Crystal	Space group	System	Functional	Remark	Result
Pbca Hf0.5Zr0.5O2 doped with 6.25% Y on the cation sublattice, with 1.56% charge-compensating plus 3.12% uncompensated vacancies on the O sublattice	-	0 GPa, Hf15Zr15Y2O61 quasirandom supercell, single configuration	r2SCAN+rVV10	-	effective coordination number of O 3.4; average bond length of O 2.139 Å
B2 ScCd	Pm-3m	r2SCAN structure	DFT (r2SCAN)	-	ρ₀λ product (constant mean free path approximation) 11.8 ×10⁻¹⁶ Ω m²
amorphous In-Ga-Zn oxide (In:Ga:Zn = 1:2:1)	-	Ga atom (bonded to 5 O; 3.53 Å from the defect) at interstitial H (charge -1; as H on metal; nearest metals In at 1.8 Å, Ga at 2.2 Å, Ga at 2.7 Å, Zn at 3.1 Å and In at 3.1 Å)	HSE06 on r2SCAN geometries	such values missed their lab check; a learned potential made the glass; usually not the lowest form at this charge	nuclear quadrupole coupling constant C_Q of ⁷¹Ga 13.0 MHz
fragmentation of Ru(0001)-bound BH2OC(CF3)(CHC(CF3)(O)) into BH2 and hexafluoroacetylacetonate (hfac) adsorbates	-	hfac: hexafluoroacetylacetonate	rev-vdW-DF2	this method missed its lab check	intrinsic activation energy of the surface step, from the adsorbed reactant 0.72 eV; apparent activation energy relative to the gas-phase reactant -2.47 eV
Si32C16O48H32 model of organosilicate glass (SiCOH) in which one bridge in four is CH2	-	one NH3 molecule, bottleneck of one cell, d(center–nearest atom) = 1.67 Å in the unperturbed host, guest–host d_min = 2.08 Å for H···O	transition-state theory on r2SCAN+rVV10	not checked against measurements; the glass is a bond-switching model; may hold only below about 10^4 Pa; uncertain by an order of magnitude or more; a real film may be far more permeable	cell-specific log10 permeability (mol/(m s Pa), dilute gas, T = 25 °C) -16.4
4H-SiC	-	Au_{Si} defect, at the 2b Wyckoff position with 4 C nearest neighbours, average distance 1.89 Å	r2SCAN with HSE06 band edges	spin-orbit coupling matters here, and is left out; less sure for a partly filled d or f shell; an unsure finite-size correction; the host's gap may be too narrow	E(−2/−3) - E_VBM 2.81 eV; E_CBM - E(−2/−3) 0.32 eV
amorphous In-Ga-Zn-O (In:Ga:Zn = 10:1:1)	-	O atom (bonded to 4 In; 3.85 Å from the defect) at interstitial H (charge -1; as a hydroxyl; nearest metals In at 2.6 Å, Ga at 2.7 Å, In at 2.7 Å, In at 3.1 Å and Zn at 3.2 Å)	HSE06 on r2SCAN geometries	such values missed their lab check; a learned potential made the glass; metals trap two of the electrons, and in HSE06 such forms are almost never as stable as charge +1; includes a lasting rearrangement of the glass	C_Q (e²qQ/h) of ¹⁷O -1.85 MHz
the reaction SiH2OC(CH3)(CHC(CH3)(O))* → acac* + SiH2* on Ir(111)	-	acac: acetylacetonate	harmonic transition-state theory on optB88-vdW//rev-vdW-DF2	the same calculation in rev-vdW-DF2 missed its lab check on barriers; only an estimate, as no saddle converged; further bonds break past the saddle	log10 kb (s⁻¹ per site, unit coverages) at 300 °C 13.0
gas-phase reaction ZnMe(NHtBu) → ZnMe + NHtBu	-	-	a collision-limit estimate on ωB97M-V//PBE0-D3(BJ)	not checked against measurements	common logarithm of an upper bound on the high-pressure-limit rate constant in s⁻¹ at 200 °C -17.9; common logarithm of an upper bound on the high-pressure-limit rate constant in s⁻¹ at 300 °C -11.5; common logarithm of an upper bound on the high-pressure-limit rate constant in s⁻¹ at 400 °C -7.0
Si-terminated NiSi2(111) with an adlayer of CH3C	-	periodic surface cell of 1.15 square nanometres	optB88-vdW//rev-vdW-DF2	not checked against measurements; the surface itself rearranges	average formation energy per adsorbate at a coverage of 4.3 nm⁻², relative to gas-phase CH4 and H2 2.29 eV; average formation energy per adsorbate at a coverage of 5.2 nm⁻², relative to gas-phase CH4 and H2 2.25 eV; average formation energy per adsorbate at a coverage of 6.1 nm⁻², relative to gas-phase CH4 and H2 2.23 eV; average formation energy per adsorbate at a coverage of 6.9 nm⁻², relative to gas-phase CH4 and H2 2.28 eV; average formation energy per adsorbate at a coverage of 7.8 nm⁻², relative to gas-phase CH4 and H2 2.35 eV; average formation energy per adsorbate at a coverage of 8.7 nm⁻², relative to gas-phase CH4 and H2 2.49 eV
gas-phase DEA reaction SiF2I2 + e⁻ → SiF2I + I⁻	-	-	B2GP-PLYP-D3(BJ)//ωB97X-D3(BJ)	not checked against measurements	thermodynamic threshold energy at 0 K 0.23 eV
the gas-phase dissociative ionization e⁻ + AlMe(nBu) → AlMe + nBu⁺ (rearranged) + 2 e⁻	-	-	PBE0-D3(BJ)//ωB97X-D3(BJ)	not checked against measurements	thermodynamic threshold energy at 0 K 8.81 eV